Ti3VC4 (Cmmm, no. 65) was studied in r2SCAN, where its isochoric heat capacity (50 K) equals 5.6 J/(mol K).